Relaxed structures from a DFT study of the Ga vacancy at the perfect basal screw dislocation in GaN (P63mc)

They can include metastable forms and reference structures, such as a clean host or a free molecule. Learned potentials proposed many of the starting structures, and made any amorphous part.

The defect in the dipole's cell (Ga287N288, charge +1, net moment 2 μB), relaxed in r2SCAN:
575
Lattice="16.6421 -15.5336 1.5917 16.5744 15.5336 -1.592 0 0 12.7345" pbc="T T T"
Ga 10.373 8.054 -0.582
Ga 21.435 8.087 -0.587
N 12.214 7.437 -0.454
N 21.438 10.04 -0.528
Ga 12.218 5.488 -0.419
Ga 17.728 5.516 -0.391
N 17.736 7.463 -0.447
Ga 15.896 8.092 -0.408
N 15.901 10.041 -0.379
Ga 12.218 10.656 -0.428
Ga 17.74 10.682 -0.4
N 15.895 4.868 -0.349
N 17.735 12.632 -0.307
Ga 15.9 13.266 -0.251
N 12.199 2.26 -0.21
Ga 15.875 2.919 -0.205
Ga 17.709 0.336 0.026
N 15.896 -0.319 0.087
Ga 12.233 0.316 0.152
N 3.862 2.277 0.225
Ga 29.739 2.914 0.225
N 17.755 -2.904 0.298
Ga 15.917 -2.268 0.269
N 12.24 -2.919 0.363
Ga 21.477 -2.262 0.413
N 10.425 -0.323 0.356
N 26.008 2.23 0.365
Ga 10.409 -2.266 0.507
N 10.398 -5.502 0.618
Ga 7.606 2.903 0.571
N 7.607 4.853 0.634
Ga 26.037 5.486 0.569
Ga 24.194 2.878 0.735
Ga 23.308 -4.848 0.757
N 23.306 -2.883 0.843
N 24.2 4.826 0.816
Ga 24.197 8.082 0.802
Ga 6.699 -4.845 0.897
N 6.689 -2.891 0.943
N 27.028 -5.535 1.029
Ga 9.441 5.475 0.983
N 9.431 7.428 0.994
N 20.498 7.473 1.022
Ga 20.487 5.533 1.077
Ga 13.137 8.079 1.145
Ga 18.658 8.102 1.137
Ga 20.507 10.68 1.084
Ga 4.856 -2.268 1.167
Ga 27.034 -2.295 1.225
N 9.39 2.248 1.234
N 20.452 2.294 1.198
N 13.143 4.855 1.192
N 18.654 4.884 1.203
Ga 14.976 5.502 1.235
N 14.976 7.452 1.184
N 13.141 10.03 1.167
N 18.665 10.049 1.178
Ga 14.979 10.675 1.218
N 28.868 -2.928 1.296
Ga 6.644 0.353 1.317
Ga 18.619 2.937 1.322
N 14.974 12.626 1.328
Ga 18.663 13.269 1.29
N 4.841 -0.318 1.401
N 14.962 2.271 1.407
Ga 13.128 2.908 1.371
N 27.053 -0.346 1.505
N 32.542 -0.319 1.528
Ga 1.155 0.33 1.516
Ga 28.864 0.316 1.545
Ga 20.44 0.362 1.541
N 18.649 -0.313 1.629
Ga 14.987 0.323 1.667
N 15.001 -13.26 1.753
Ga 18.682 -12.609 1.773
N 13.167 -0.323 1.758
N 28.807 2.267 1.81
N 18.693 -10.659 1.925
Ga 15.005 -10.029 1.925
N 15.002 -2.909 1.88
Ga 13.164 -2.272 1.927
Ga 18.68 -2.264 1.874
Ga 9.442 0.318 1.94
Ga 4.794 2.929 1.854
Ga 26.969 2.905 1.945
N 13.166 -10.673 1.979
Ga 20.528 -10.021 2.013
N 15 -8.08 1.987
Ga 13.158 -7.448 2.042
Ga 18.686 -7.436 2.013
N 18.689 -5.485 1.993
Ga 15.001 -4.857 1.976
N 20.523 -2.894 2.007
N 6.589 2.245 2.038
N 20.526 -8.072 2.111
N 13.165 -5.5 2.05
Ga 20.524 -4.851 2.077
N 9.46 -2.905 2.139
N 26.976 4.851 2.131
N 9.459 -8.096 2.192
Ga 9.468 -4.855 2.221
Ga 6.657 5.487 2.217
Ga 24.237 -7.47 2.344
N 24.25 -5.512 2.355
N 23.19 2.308 2.428
Ga 23.272 5.491 2.431
N 23.27 7.443 2.413
N 7.631 -5.497 2.461
Ga 7.64 -2.252 2.524
Ga 24.292 -2.303 2.494
Ga 26.099 -4.903 2.609
N 10.384 4.847 2.61
Ga 10.373 8.056 2.599
Ga 21.433 8.099 2.6
Ga 21.366 2.978 2.739
N 21.419 4.904 2.665
N 12.212 7.44 2.729
N 17.737 7.464 2.737
N 21.438 10.048 2.656
N 26.11 -2.97 2.773
N 3.923 -2.901 2.757
N 7.69 -0.311 2.75
Ga 10.372 2.901 2.825
N 15.899 4.867 2.836
Ga 12.218 5.489 2.764
Ga 17.731 5.516 2.796
Ga 15.897 8.093 2.775
N 15.902 10.042 2.802
Ga 12.219 10.663 2.755
Ga 17.741 10.684 2.782
Ga 29.781 -2.275 2.914
Ga 23.038 0.484 2.919
N 17.719 2.279 2.947
N 17.737 12.634 2.874
Ga 15.903 13.267 2.929
Ga 3.905 0.343 3.042
N 12.199 2.261 2.973
Ga 15.882 2.917 2.981
N 24.49 -0.524 3.072
N 2.084 -0.315 3.076
N 29.776 -0.324 3.129
Ga 31.613 0.324 3.135
N 21.367 -0.311 3.2
Ga 17.752 0.333 3.217
Ga 26.135 0.321 3.153
N 17.758 -13.257 3.342
N 15.927 -0.315 3.271
Ga 12.233 0.316 3.334
Ga 15.928 -12.615 3.356
N 3.86 2.279 3.406
Ga 29.75 2.917 3.401
N 15.931 -10.666 3.504
Ga 17.768 -10.021 3.52
N 12.241 -2.916 3.545
N 17.767 -2.895 3.484
Ga 15.924 -2.265 3.453
N 10.425 -0.321 3.538
N 21.458 -10.653 3.608
Ga 12.24 -10.032 3.589
N 12.232 -8.083 3.641
N 17.765 -8.071 3.599
Ga 15.924 -7.439 3.577
N 15.929 -5.49 3.57
Ga 12.239 -4.862 3.645
Ga 17.765 -4.847 3.574
Ga 21.447 -2.263 3.599
N 26.032 2.264 3.557
Ga 21.446 -7.454 3.722
N 21.444 -5.499 3.701
Ga 10.41 -2.265 3.688
Ga 10.393 -7.444 3.768
N 10.399 -5.495 3.8
Ga 7.606 2.904 3.754
N 7.607 4.857 3.817
Ga 26.045 5.507 3.751
N 23.294 -8.087 3.916
Ga 23.279 -4.926 3.914
N 23.253 -2.969 3.998
Ga 24.214 2.893 3.979
N 24.209 4.845 4.011
Ga 24.202 8.107 3.984
Ga 6.7 -4.84 4.077
N 6.689 -2.888 4.124
N 27.025 -5.525 4.214
Ga 9.44 5.478 4.166
N 9.43 7.435 4.176
N 20.497 7.479 4.207
Ga 4.856 -2.267 4.348
Ga 20.486 5.541 4.265
Ga 13.138 8.08 4.326
Ga 18.657 8.105 4.321
N 13.144 10.032 4.345
Ga 20.505 10.687 4.268
Ga 27.021 -2.273 4.399
N 9.389 2.248 4.417
N 20.472 2.296 4.39
N 13.142 4.857 4.375
N 18.659 4.88 4.388
Ga 14.976 5.502 4.418
N 14.976 7.453 4.367
N 18.665 10.051 4.361
Ga 14.984 10.674 4.401
N 28.85 -2.914 4.486
Ga 6.643 0.354 4.5
Ga 18.632 2.931 4.513
N 14.982 12.624 4.508
Ga 18.664 13.271 4.473
N 4.84 -0.316 4.581
N 14.96 2.271 4.587
Ga 13.127 2.909 4.553
N 32.547 -0.317 4.699
Ga 1.159 0.332 4.693
N 18.697 -0.302 4.834
N 27.035 -0.321 4.761
Ga 14.989 0.323 4.843
Ga 28.883 0.327 4.751
Ga 20.516 0.369 4.811
N 15.005 -13.261 4.935
N 13.169 -0.322 4.936
Ga 18.679 -12.609 4.954
N 28.831 2.274 4.995
Ga 4.794 2.929 5.038
N 18.69 -10.66 5.107
Ga 15.01 -10.026 5.105
N 15.003 -2.907 5.059
Ga 13.165 -2.27 5.109
Ga 18.684 -2.253 5.07
Ga 9.441 0.317 5.123
Ga 27.015 2.946 5.109
N 13.172 -10.67 5.159
Ga 20.526 -10.024 5.199
N 15.003 -8.078 5.169
Ga 13.164 -7.44 5.222
Ga 18.686 -7.433 5.198
N 13.166 -5.494 5.232
N 18.694 -5.48 5.179
Ga 15.003 -4.855 5.158
N 20.531 -2.87 5.209
N 6.588 2.246 5.22
N 20.522 -8.077 5.299
Ga 20.526 -4.837 5.274
N 9.461 -2.897 5.321
N 26.995 4.88 5.31
N 9.461 -8.079 5.376
Ga 9.471 -4.844 5.403
Ga 6.657 5.487 5.402
Ga 24.236 -7.468 5.533
N 24.245 -5.492 5.546
N 7.634 -5.479 5.644
Ga 24.231 -2.592 5.594
Ga 23.273 5.543 5.604
N 23.268 7.481 5.591
Ga 7.639 -2.251 5.707
N 23.232 2.297 5.652
Ga 26.107 -4.913 5.795
N 10.383 4.849 5.793
N 21.431 4.921 5.849
Ga 10.372 8.059 5.784
Ga 21.427 8.11 5.787
N 21.435 10.056 5.841
N 3.923 -2.897 5.94
N 7.688 -0.31 5.933
Ga 21.389 2.998 5.915
Ga 12.217 5.49 5.947
N 12.211 7.442 5.911
N 17.737 7.462 5.92
Ga 12.228 10.657 5.94
N 26.074 -2.919 5.951
Ga 10.371 2.902 6.007
N 15.898 4.867 6.018
Ga 17.731 5.513 5.98
Ga 15.898 8.091 5.959
N 15.904 10.04 5.986
Ga 17.742 10.684 5.967
Ga 29.795 -2.273 6.096
N 17.709 2.279 6.125
N 17.742 12.633 6.058
Ga 15.908 13.267 6.113
Ga 3.907 0.344 6.224
N 12.197 2.261 6.154
Ga 15.878 2.917 6.162
N 2.085 -0.313 6.256
N 29.82 -0.324 6.305
Ga 31.644 0.328 6.314
N 15.914 -0.316 6.447
Ga 17.737 0.334 6.393
Ga 26.276 0.399 6.407
N 17.759 -13.256 6.525
Ga 15.931 -12.613 6.538
N 21.459 -0.273 6.475
Ga 12.232 0.316 6.514
Ga 15.92 -2.266 6.635
N 3.861 2.279 6.59
Ga 29.76 2.926 6.593
N 15.931 -10.664 6.687
Ga 17.768 -10.021 6.703
N 12.242 -2.913 6.727
N 17.758 -2.903 6.662
N 10.424 -0.321 6.721
N 26.08 2.309 6.715
N 21.458 -10.653 6.793
Ga 12.259 -10.017 6.769
N 12.239 -8.073 6.823
N 17.764 -8.072 6.781
Ga 15.924 -7.439 6.762
N 15.926 -5.491 6.754
Ga 12.242 -4.857 6.829
Ga 17.762 -4.851 6.758
Ga 21.462 -2.23 6.811
Ga 21.448 -7.455 6.906
Ga 10.402 -7.427 6.949
N 21.452 -5.501 6.884
Ga 10.41 -2.264 6.873
Ga 7.605 2.904 6.938
Ga 26.088 5.55 6.935
N 10.402 -5.483 6.982
Ga 22.901 0.883 6.994
N 7.607 4.856 7.001
N 23.295 -8.086 7.102
Ga 23.277 -4.921 7.133
Ga 24.293 3.076 7.086
N 23.275 -2.931 7.183
N 24.246 4.969 7.17
Ga 24.204 8.101 7.177
Ga 6.7 -4.839 7.264
N 6.689 -2.886 7.309
N 24.496 -0.191 7.26
Ga 9.44 5.479 7.349
N 27.027 -5.516 7.392
N 9.431 7.435 7.359
N 20.498 7.472 7.391
Ga 4.856 -2.266 7.533
Ga 20.489 5.529 7.457
N 14.977 7.451 7.55
Ga 13.138 8.077 7.512
Ga 18.658 8.102 7.506
N 13.147 10.026 7.53
N 18.665 10.049 7.546
Ga 20.504 10.688 7.454
Ga 27.055 -2.276 7.609
N 9.389 2.248 7.601
N 20.446 2.258 7.556
N 13.14 4.856 7.557
N 18.657 4.876 7.57
Ga 14.975 5.501 7.601
Ga 14.986 10.671 7.585
N 28.87 -2.927 7.661
Ga 6.643 0.353 7.684
Ga 13.124 2.908 7.736
Ga 18.629 2.923 7.692
N 14.991 12.62 7.69
Ga 18.664 13.271 7.659
N 4.839 -0.316 7.766
N 14.956 2.269 7.769
N 27.17 -0.335 7.923
N 32.559 -0.317 7.885
Ga 1.168 0.333 7.878
Ga 28.964 0.326 7.942
N 18.623 -0.326 8.011
Ga 14.981 0.321 8.021
N 15.014 -13.258 8.122
Ga 18.681 -12.608 8.137
N 13.162 -0.323 8.119
Ga 20.438 0.299 8.066
N 15.001 -2.91 8.243
N 28.843 2.272 8.186
Ga 4.794 2.929 8.222
N 13.174 -10.665 8.346
N 18.691 -10.658 8.29
Ga 15.014 -10.025 8.292
Ga 15.002 -4.857 8.342
Ga 13.164 -2.27 8.293
Ga 18.677 -2.274 8.251
Ga 9.441 0.317 8.306
Ga 27.016 2.922 8.327
Ga 20.527 -10.022 8.384
N 15.003 -8.077 8.354
Ga 13.164 -7.44 8.411
Ga 18.685 -7.437 8.382
N 13.165 -5.495 8.418
N 18.688 -5.488 8.363
N 20.52 -2.904 8.373
N 6.588 2.245 8.403
N 20.524 -8.075 8.485
Ga 20.523 -4.847 8.458
N 9.461 -2.9 8.506
N 24.585 -0.508 8.495
N 23.207 2.271 8.536
N 26.99 4.856 8.501
N 9.478 -8.05 8.558
Ga 9.472 -4.849 8.591
Ga 6.658 5.486 8.586
Ga 24.235 -7.464 8.724
N 24.245 -5.495 8.736
N 7.633 -5.482 8.832
Ga 24.252 -2.457 8.829
Ga 23.266 5.507 8.805
N 23.266 7.457 8.783
Ga 7.639 -2.252 8.892
Ga 26.104 -4.907 8.985
N 10.382 4.848 8.976
N 21.428 4.875 9.027
Ga 10.373 8.056 8.97
Ga 21.43 8.103 8.97
N 21.436 10.051 9.025
N 26.103 -2.951 9.134
N 3.923 -2.896 9.126
N 7.687 -0.311 9.117
Ga 21.415 2.914 9.074
Ga 12.217 5.489 9.131
N 12.213 7.438 9.096
N 17.736 7.461 9.102
Ga 15.897 8.09 9.143
Ga 12.226 10.651 9.124
Ga 10.371 2.902 9.191
N 15.894 4.866 9.201
Ga 17.727 5.513 9.159
N 15.903 10.039 9.172
Ga 17.742 10.682 9.151
N 17.741 12.631 9.243
Ga 29.804 -2.279 9.284
N 12.197 2.261 9.339
N 17.701 2.273 9.307
Ga 15.872 2.917 9.344
Ga 15.908 13.265 9.301
N 2.086 -0.314 9.445
Ga 3.908 0.343 9.411
N 29.853 -0.333 9.503
Ga 26.215 0.319 9.544
Ga 31.662 0.327 9.508
N 15.888 -0.322 9.634
N 21.399 -0.333 9.621
Ga 17.701 0.325 9.577
N 17.764 -13.255 9.711
Ga 15.935 -12.612 9.727
Ga 12.231 0.315 9.699
Ga 15.917 -2.271 9.82
N 3.862 2.277 9.774
Ga 29.76 2.92 9.788
N 15.933 -10.664 9.874
Ga 17.77 -10.022 9.889
Ga 15.924 -7.441 9.948
N 15.924 -5.493 9.939
Ga 17.761 -4.855 9.943
N 12.241 -2.916 9.912
N 17.756 -2.908 9.851
N 10.424 -0.322 9.905
N 26.013 2.219 9.891
N 21.458 -10.654 9.977
Ga 12.255 -10.027 9.963
N 12.236 -8.081 10.01
N 17.764 -8.074 9.967
Ga 12.24 -4.861 10.016
Ga 21.451 -2.207 9.974
Ga 10.399 -7.437 10.15
Ga 21.456 -7.446 10.091
N 21.462 -5.494 10.068
Ga 10.409 -2.266 10.057
Ga 7.606 2.901 10.121
Ga 26.025 5.472 10.12
N 10.4 -5.49 10.174
Ga 24.142 2.777 10.182
N 7.607 4.851 10.184
N 23.296 -8.091 10.287
Ga 23.29 -4.872 10.322
N 24.197 4.772 10.337
Ga 6.7 -4.841 10.449
N 23.28 -2.906 10.382
Ga 24.199 8.092 10.36
N 6.689 -2.888 10.494
Ga 9.439 5.477 10.533
N 9.429 7.431 10.544
N 27.029 -5.529 10.577
Ga 20.487 5.517 10.62
N 20.497 7.464 10.57
Ga 20.505 10.682 10.638
Ga 4.855 -2.268 10.719
N 20.442 2.289 10.731
N 13.141 4.855 10.741
N 14.977 7.451 10.735
Ga 13.137 8.076 10.697
Ga 18.659 8.098 10.688
N 13.144 10.025 10.717
N 18.665 10.047 10.73
N 28.88 -2.936 10.842
Ga 27.053 -2.3 10.791
N 9.39 2.247 10.785
N 18.65 4.882 10.751
Ga 14.975 5.501 10.785
Ga 14.981 10.672 10.769
Ga 18.663 13.269 10.844
Ga 6.644 0.352 10.869
Ga 13.125 2.908 10.921
Ga 18.619 2.933 10.865
N 14.983 12.622 10.876
N 4.84 -0.318 10.952
N 14.957 2.27 10.956
N 27.133 -0.362 11.052
N 32.561 -0.32 11.082
Ga 1.167 0.332 11.069
Ga 20.409 0.337 11.063
Ga 28.922 0.318 11.103
N 18.607 -0.318 11.196
Ga 14.975 0.321 11.213
N 15.017 -13.258 11.309
Ga 18.683 -12.608 11.324
N 13.158 -0.324 11.306
N 14.998 -2.911 11.429
Ga 18.682 -2.266 11.432
N 28.806 2.267 11.36
Ga 4.794 2.927 11.406
N 13.175 -10.67 11.535
N 18.693 -10.658 11.476
Ga 15.013 -10.027 11.479
N 15.002 -8.079 11.539
N 18.69 -5.49 11.547
Ga 15 -4.859 11.527
Ga 13.162 -2.272 11.478
Ga 9.442 0.317 11.491
Ga 26.956 2.891 11.507
Ga 20.529 -10.02 11.568
Ga 13.162 -7.447 11.597
Ga 18.687 -7.438 11.566
N 13.164 -5.5 11.603
Ga 20.526 -4.847 11.637
N 20.522 -2.904 11.568
N 6.589 2.244 11.588
N 9.456 -8.104 11.742
N 20.528 -8.071 11.668
N 9.46 -2.901 11.691
N 26.97 4.835 11.68
Ga 9.469 -4.849 11.777
Ga 6.657 5.484 11.767
Ga 24.234 -7.458 11.905
N 24.247 -5.499 11.917
N 23.17 2.317 11.913
N 7.632 -5.491 12.015
Ga 24.304 -2.307 12.016
N 24.531 -0.452 11.969
Ga 23.272 5.46 11.963
N 23.271 7.423 11.958
Ga 7.639 -2.253 12.077
Ga 22.997 0.443 12.105
Ga 26.101 -4.904 12.167
N 10.383 4.846 12.16
N 21.413 4.895 12.213
N 26.121 -2.974 12.322
N 3.923 -2.9 12.31
N 7.689 -0.312 12.302
Ga 21.35 2.966 12.272
Ga 10.372 2.901 12.375
Ga 29.793 -2.279 12.466
N 17.708 2.282 12.494
N 2.086 -0.316 12.633
Ga 3.907 0.342 12.596
N 21.388 -0.313 12.74
N 29.81 -0.33 12.682
Ga 26.106 0.284 12.668
Ga 31.631 0.325 12.69
N 17.764 -13.256 12.896
Ga 15.934 -12.613 12.914
N 15.933 -10.666 13.059
Ga 12.235 -10.039 13.141
Ga 17.769 -10.022 13.073
Ga 15.924 -7.441 13.131
N 15.925 -5.493 13.122
Ga 17.761 -4.853 13.123
N 21.458 -10.656 13.16
N 12.229 -8.089 13.192
N 17.764 -8.074 13.15
Ga 12.237 -4.865 13.198
Ga 10.389 -7.454 13.322
Ga 21.461 -7.44 13.273
N 21.473 -5.485 13.251
N 23.296 -8.096 13.467
